- α-cristobalite SiO2(101) surface with a coverage of 4.9 F/nm², etch step (*O)SiF3 + H2O(g) → *OH + SiF3(OH)(g) (H2O breaking the last Si-O back bond; once the site has reacted with 2 HF), lateral cell size: 1.63 nm²: RPBE//r2SCAN+rVV10 (remark: r2SCAN+rVV10 missed its lab check on barriers) Ea (from the adsorbed state) 1.23 eV, ETS (relative to separated reactants) 1.21 eV, reverse activation energy relative to the adsorbed products 1.38 eV
- clean Si(001)-2×1, strained by −3.0% in its plane, reaction GeH4(g) → GeH3* + H* (dissociative adsorption) at the two atoms of one dimer (bare Si and bare Si), 2.22 nm² cell: rev-vdW-DF2//r2SCAN+rVV10 (remark: r2SCAN+rVV10 missed its lab check on barriers) Ea from the adsorbed state 0.42 eV, TS energy vs. separated reactants 0.01 eV, activation energy of the reverse reaction 2.13 eV